First-principles data

Crystal, Symmetry, Case, Method, Remark, Result
Pb8S4TeSe3, -, free-standing 2D crystal, LDA, doubtful: it includes the strain energy of another functional's geometry, formation energy -0.4 eV/atom
monoclinic ordered In0.5Ga0.5S, "Cm, #8", -, HSE06+D3, -, average interlayer spacing 4.729 angstrom
LiLaAg2P2, -, "slab cut parallel to the (10-10) plane, slab thickness of about 15 Å, indexed in the ordered cell, Ag atoms nearest the surface replaced with Au", PBEsol, -, mean nearest-neighbor separation 2.547 angstrom; thickness between the outermost atoms 15.10 angstrom; nearest-neighbour distance from a substitution site to the rest of the slab 2.322 angstrom
tetragonal ScHf2Si2(100) surface, "P4/mbm, #127", t_film = 14.0 Å, HSE03+SOC, -, density of states within about 0.2 eV of the Fermi energy 0.778 states/eV per atom
η-AuSn4(010) surface, "Ccce, #68", t_film = 11.7 Å, SOGGA, -, work function φ 4.0 eV
rhombohedral TeO3, "R-3c, #167", "Ta-on-Te substitution, 12.5% Ta-doped", mBEEF, -, total magnetization of the cell 0.999 Bohr magnetons; max. atomic spin moment m_s 0.052 Bohr magnetons
Y4Au3Zn, P4/mmm, "(110) surface, 12.6 Å film", vdW-DF-cx, doubtful: it includes the strain energy of another functional's geometry, surface formation energy 1.4 J/m²
monoclinic Mg2Ga3AlO8, "C2/m, #12", -, HISS, -, calculated largest E_g near the Fermi energy 6.040 eV; calculated E_LUMO − E_HOMO 6.040 eV